With optB88-vdW, we obtain for the indium aluminum phosphide InAl3P4 [P-43m, cubic] a volume per atom of 22 A^3/atom.

With PBEsol, we obtain for the indium gold copper antimonide InAuCuSb [P3m1, trigonal] a volume per atom of 20 A^3/atom.